Simulation summary

[LAK on r²SCAN geometries] amorphous In-Ga-Zn oxide (In:Ga:Zn = 3:1:2), O atom (bonded to 3 In and 1 Zn at 1.99 to 2.20 Å), defect-free, quenched sample 1 (remark: such values missed their lab check; a learned potential made the glass): ¹⁷O quadrupole coupling constant (C_Q) = -1.76 MHz
[r²SCAN] hexagonal germanium dioxide, chlorine substituting for oxygen (remark: this charge state isn't settled): chlorine Bader net charge at a total defect charge of +1 = -0.53 e, chlorine Bader net charge at a total defect charge of -1 = -0.64 e
[r²SCAN on r²SCAN+rVV10 geometries] bare (111)-oriented iridium surface, adsorbed atomic F, coverage 0.98 per nm²: adsorbate-modified work function = 5.92 eV
[PBEsol ΔSCF on r²SCAN+rVV10 geometries] bare (110)-oriented molybdenum surface, C atom (in C2H5; bonded to 3 H and C, and to Mo of the surface) of the adsorbed product of the step ZnEt2 → ZnEt* + Et*, coverage 0.89 per nm² (remark: not checked against measurements; the product may have lower forms): ΔEB(C 1s) relative to C bonded to 3 H and C in ZnEt2(g), after adding the adsorbate-free surface's work function Φ = -0.72 eV
[ωB97M-V//ωB97X-D3(BJ)] gas-phase dissociative ionization e⁻ + SiMe(OMe) → SiMe⁺ + OCH3 + 2 e⁻ (remark: not checked against measurements): thermochemical onset at 0 K = 11.53 eV
[r²SCAN+rVV10//rev-vdW-DF2] *SiH2I2 → *SiH2I + *I on NbSi2(10-12) (Si-terminated) (remark: the same calculation in rev-vdW-DF2 missed its lab check; an adsorbate has partly split; it probably has a faster way to split): activation energy (Ea) relative to the adsorbed reactant state = 0.00 eV
[ωB97M-V//PBE0-D3(BJ)] the gas-phase reaction Ni(PF3)4 → Ni(PF3)3 + PF3 (remark: this method missed its lab check): ΔH_298K of reaction = 140.4 kJ/mol
[transition-state theory on rev-vdW-DF2//r²SCAN+rVV10] amorphous MoO3 with 4.1 OH per nm² (a model of molybdenum's native oxide), MoOCl4 adsorbed, 1.46 nm² cell (remark: not checked against measurements; one patch of a glass that a learned potential made): activation energy of non-dissociative desorption at 250 °C (Arrhenius) = 0.67 eV, base-10 logarithm of the rate constant for desorption of the intact molecule in s⁻¹ at 150 °C = 9.1, base-10 logarithm of the rate constant for desorption of the intact molecule in s⁻¹ at 250 °C = 10.6, base-10 logarithm of the rate constant for desorption of the intact molecule in s⁻¹ at 350 °C = 11.6, base-10 logarithm of the rate constant for desorption of the intact molecule in s⁻¹ at 450 °C = 12.4
[harmonic transition-state theory on rev-vdW-DF2] reaction TaI* → Ta* + I* on N-terminated ε-TaN(10-11) (remark: this method missed its lab check on barriers): log10 of the rate constant of the forward reaction in s⁻¹ at 200 °C = 8.7, log10 of the rate constant of the forward reaction in s⁻¹ at 300 °C = 9.4, log10 of the rate constant of the forward reaction in s⁻¹ at 400 °C = 9.8, lg(k_rev/s⁻¹) at 300 °C, site-normalised, unit coverages = 11.5
[r²SCAN+rVV10] one Sr atom on suspended graphene with a H-saturated double vacancy, each of its 4 edge atoms bearing one H, where it lands: net atomic charge of Sr from Bader analysis = 1.40 e, site-projected moment of Sr (Hirshfeld scheme) = 0.00 μB, total magnetic moment = 0 μB, shortest Sr–C distance d_min = 2.50 Å
[r²SCAN+rVV10] Ni_4/O-TiN(111) (full O layer on the next N sites), unreacted with the surface (remark: this method missed its lab check; an idealized termination): energy of the heaped or upright form less the flat-lying form = -0.29 eV
[DD-r²SCAN] monoclinic hafnium oxide [P21/c], oxygen vacancy paired with fluorine substituting for oxygen, on the O site with 4 Hf neighbours at a mean 2.20 Å and the O site with 3 Hf neighbours at a mean 2.08 Å, net spin 1 μB at charge 0 and 0 μB at charge -1 (remark: the host also self-traps holes; such values missed their lab check): Eem^vert (h⁺ capture, initial q = -1) = 5.17 eV